Computed values

the gas-phase dissociative ionization e⁻ + SiH2Cl2 → SiHCl2⁺ + H + 2 e⁻; r2SCAN-D4//ωB97X-D3(BJ) (remark: not checked against measurements); thermochemical reaction threshold ΔE(0 K): 11.60 eV
Co(SiCl3)⁻ + CO channel of dissociative attachment to Co(SiCl3)(CO) in the gas phase; PBE0-D3(BJ)//ωB97X-D3(BJ) (remark: not checked against measurements; a ground state's spin is unsure); thermochemical reaction threshold ΔE(0 K): -0.12 eV
gas-phase dissociative ionization e⁻ + Ru(CO)4(thf) → Ru(CO)4⁺ + THF + 2 e⁻, thf: tetrahydrofuran; B2GP-PLYP-D3(BJ)//ωB97X-D3(BJ) (remark: not checked against measurements); thermochemical reaction threshold ΔE(0 K): 8.50 eV
gas-phase dissociative electron attachment e⁻ + Si(OMe)2(OtBu) → Si(OMe)(OtBu) + OCH3⁻; B2GP-PLYP-D3(BJ)//ωB97X-D3(BJ) (remark: not checked against measurements); thermochemical reaction threshold ΔE(0 K): 1.38 eV
dissociative electron attachment to gas-phase MoF4Cl2 yielding F⁻ and MoF3Cl2; B2GP-PLYP-D3(BJ)//ωB97X-D3(BJ) (remark: not checked against measurements); thermochemical reaction threshold ΔE(0 K): -0.02 eV
polar dissociation of an isolated GeH2(OH)2 molecule to GeH(OH)2⁺ and H⁻ by electron impact; r2SCAN-D4//ωB97X-D3(BJ) (remark: not checked against measurements); thermochemical reaction threshold ΔE(0 K): 10.23 eV
the gas-phase dissociative ionization e⁻ + SeH(SiMe3) → SeH⁺ + SiMe3 + 2 e⁻; ωB97M-V//ωB97X-D3(BJ) (remark: not checked against measurements); thermochemical reaction threshold ΔE(0 K): 13.33 eV
gas-phase dissociative ionization e⁻ + BF3(OMe2) → BF2(OMe2)⁺ + F + 2 e⁻; PBE0-D3(BJ)//ωB97X-D3(BJ) (remark: not checked against measurements); thermochemical reaction threshold ΔE(0 K): 12.23 eV